Calculated properties

| Compound | System | Method | Remark | Internal electric field along the film normal (positive along the polarization) [MV/cm] |
|---|---|---|---|---|
| short-circuited Zr(0001)/wurtzite GaN(0001)/Zr(0001) capacitor | 8 cation planes thick, hcp Zr strained to fit the film, single domain | r²SCAN+rVV10 | not checked against measurements; an electrode reconstructed; an interface reacted | 7.3 |